Calculated properties

formula & case & theory & remark & result \\
\hline
AbC CbA-derived ZrSSe/PtSe$_{2}$ bilayer with the upper ZrSSe layer translated by 5/6 of the long diagonal, Se-Zr-S from the bottom & sites lettered from the bottom, anions in capitals, strained to a common lattice, AbC AcB is at 1/3 & r2SCAN+rVV10 & not checked against measurements & total energy relative to the AbC AcB stacking 40.57 meV per unit cell; interlayer distance between facing atomic planes 3.469 Å; ΔV (top vacuum − bottom vacuum) -51.4 mV \\
a bilayer of SnSSe (Se-Sn-S from the bottom) on ZrS2 in AbC BaC stacking & sites lettered from the bottom, anions in capitals, strained to a common lattice & LDA & not checked against measurements & total energy relative to the AbC AcB stacking 24.69 meV per unit cell; interlayer distance between facing atomic planes 2.954 Å; ΔV (top vacuum − bottom vacuum) -256.2 mV; interlayer C-mode frequency (rigid-layer approximation) 11.7 1/cm; interlayer breathing mode frequency in the rigid-layer approximation 35.2 1/cm \\